DFT results

| compound | space group | functional | result |
|---|---|---|---|
| RhPdPtSn | F-43m | r²SCAN | unscreened Drude plasma energy 4.91 eV; lowest plasmon frequency 17.15 eV; localised surface plasmon Q factor (−ε1/ε2) for 633 nm light 0.04; solar energy absorption of an opaque layer 41 %; visible light transmittance of a 10 nm film 25 %; mean interband ε″ (800–2500 nm) 36 |
| K3BaAc2O6 | C2/m | r²SCAN | net spin magnetic moment including spin–orbit interaction 0.79 μB per formula unit |
| Cu2HgSnTeSe3 | Cm | r²SCAN+rVV10 | elastic stiffness C46 -0.6 GPa |
| Cd6RhO8 | Fm-3m | r²SCAN | unscreened Drude plasma energy 1.00 eV; solar energy absorption of an opaque layer 83 %; visible light transmittance of a 10 nm film 80 %; mean interband ε″ (800–2500 nm) 0.97 |
| SrNi2In | R3m | r²SCAN | mean Bader effective charge QB of Sr 1.32 e; mean Bader effective charge QB of Ni -0.56 e; mean Bader effective charge QB of In -0.20 e |
| strontium hafnate | R-3 | r²SCAN shifted to the HSE06 gap | n(0) 1.88; high-frequency relative permittivity 3.55; optical constant n at 589 nm 1.91; birefringence Δn at long wavelengths 0.037; birefringence at 589 nm 0.039; Abbe no. 48 |
| KBaGaF6 | P312 | HSE06 | theoretical Eg^dir 8.17 eV; theoretical Eg (with SOC) 8.17 eV |
| Na4SbO5 | I4 | r²SCAN | dNN(Sb–O) 1.92 Å; dNN(Na–O) 2.28 Å |